Simulation summary

Compound	Symmetry	System	Method	Remark	Result
Zn5In2S8	I-4m2	at 300 K	r²SCAN	-	cubic forces at classical thermal displacements percent of harmonic 20; four phonon percent of heat carrying phonons scattering 10; tunnelling percent of conductivity 2
CsCa(CO3)F	P-62m	holes	r²SCAN + SOC	The holes are so heavy that they may hop rather than move in bands, which the calculation assumes	Seebeck coefficient at 300 K (doping 1e+18 per cm³) 690 μV/K; Seebeck coefficient at 300 K (doping 1e+19 per cm³) 492 μV/K; Seebeck coefficient at 300 K (doping 1e+20 per cm³) 294 μV/K; Seebeck coefficient at 300 K (doping 1e+21 per cm³) 101 μV/K